DFT results

r2SCAN+rVV10 predicts that LaGa₂I₅ in #11 has a V/N of 38 Å³/atom.
r2SCAN predicts that FeB-type YCu has a ρph(300 K) along the most conductive axis of 39.55 μΩ-cm, an electrical resistivity anisotropy ratio (max/min) of 1.26, a phonon contribution to the resistivity at 77 K (Ziman formula, r2SCAN meta-GGA) of 8.43 μΩ-cm, a temperature coefficient of the phonon-limited resistivity at room temperature in r2SCAN of 0.35 % per K, a r2SCAN Drude scattering time τ at room temperature of 11.6 fs and a r2SCAN plasma frequency of 3.07 eV.
r2SCAN+rVV10 gives YTe₂ in #129 a calculated density of 6.58 g cm⁻³, an energy above the convex hull of competing phases of 40 meV/atom, an energy of cohesion of 4.49 eV per atom and a density of states at the Fermi level of 0.16 per eV per atom.
r2SCAN predicts that Tl₂Sr₂CuO₆ in #139 has an E_form of -1.6 eV per atom.
r2SCAN gives Cs₂TlAsO₃ in #160 a lightest principal electron mass of 0.52 m_0, a largest principal value of the conduction-band effective mass tensor of 0.70 m_0, an electron effective mass for density of states calculations of 0.91 m_0, a CB to CB+1 separation ΔE at the CBM k-point of 0.00 eV, a minimum energy separation to the next conduction band for states near the CBM of 0.00 eV and a hole effective mass in the lightest direction of 0.49 m_0.
G0W0@r2SCAN (with r2SCAN's spin-orbit coupling added) predicts that BiCdO₂I in #11 has a calculated smallest direct gap from G0W0 with spin-orbit coupling of 3.45 eV and a calculated minimum direct gap minus fundamental gap from G0W0 with spin-orbit coupling of 0.16 eV.
anisotropic Eliashberg theory in PBEsol predicts that ReBe₄Si in #216 has a Tc obtained by solving the anisotropic Eliashberg equations of 7.4 K.
In the lab, ZnSiAs2 (I-42d) shows a thermal conductivity of 14 W/(m K) (298 K). r2SCAN predicts that chalcopyrite ZnSiAs₂ (temperature: 300) has a κph ∥ c (300 K, BTE, r2SCAN) of 20.88 W/m·K.